ordered Ge2.5Si2.5C2 (space group R3m)
functional: DFT (PBEsol)
atomic volume: 14.9 Å3/atom